Rb4Au2BiSb (space group Amm2) by r2SCAN+rVV10 -> electron band mass 0.45 mₑ
scheelite-type YbPO4 by r2SCAN -> electron band mass 50.00 mₑ
C2H12F6N2Si (space group Pnnm, orthorhombic) by r2SCAN+rVV10 -> electron band mass 1.10 mₑ
Ti3NbO8 (space group C2/m, monoclinic) by r2SCAN+U -> electron band mass 1.20 mₑ
CaCo3Si4O12 (space group P1, triclinic) by r2SCAN+U -> electron band mass 35.00 mₑ
CsGaH2 (space group Pnma, orthorhombic) by r2SCAN -> electron band mass 0.63 mₑ
K2Ag2GeSe4 (space group Fddd, orthorhombic) by r2SCAN+rVV10 -> electron band mass 0.24 mₑ
Na5CuO2(OH)2 (space group Pnma, orthorhombic) by r2SCAN -> electron band mass 0.86 mₑ
Na2SrZnAs2 (space group Pmc2_1, orthorhombic) by r2SCAN -> electron band mass 0.10 mₑ
C16H13ClOS (space group Cc, monoclinic) by r2SCAN+rVV10 -> electron band mass 6.20 mₑ
Bi4SnS7 (space group Cm, monoclinic) by r2SCAN+rVV10 -> electron band mass 0.33 mₑ
C4H14Br2N2 (space group P21/c) by r2SCAN+rVV10 -> electron band mass 0.97 mₑ
CsPaCl5 (space group C2/c) by r2SCAN+rVV10 -> electron band mass 24.00 mₑ
BiGaO3 (space group P4mm, tetragonal) by r2SCAN -> electron band mass 0.38 mₑ
SrAgNiF6 (space group P2_1/c, monoclinic) by r2SCAN+U -> electron band mass 5.20 mₑ
Rb2NbSBr5 (space group I4mm, tetragonal) by r2SCAN+rVV10 -> electron band mass 1.50 mₑ
Na4NiSeO6 (space group C2, monoclinic) by r2SCAN+U -> electron band mass 0.53 mₑ
C16H8Br2F4N2 (space group P-1, triclinic) by r2SCAN+rVV10 -> electron band mass 9.40 mₑ
K2ErBiSe4 (space group P2/m) by r2SCAN+rVV10 -> electron band mass 0.38 mₑ
CrH2F2 (space group C2/m, monoclinic) by r2SCAN+U+rVV10 -> electron band mass 9.00 mₑ
Na4Cr3NpS8 (space group R-3m, rhombohedral) by r2SCAN -> electron band mass 1.00 mₑ
ZnAu2O4 (space group I4_1/amd, tetragonal) by r2SCAN -> electron band mass 0.84 mₑ
C17H12MnNO4 (space group P-1) by r2SCAN+rVV10 -> electron band mass 23.00 mₑ
BiScSe3 (space group R3m, rhombohedral) by r2SCAN+rVV10 -> electron band mass 0.83 mₑ